Calculated properties

HfSnO$_{4}$ [#31] by PBE (remark: doubtful: it includes the strain energy of another functional's geometry) => ΔH$_{f}$ -2.54 eV per atom
C40 TaSi2 [P6422], (0001) surface, 4.4 Å film by PBE => electronic DOS in a window of about ±0.2 eV centered on the Fermi energy 0.584 states/eV per atom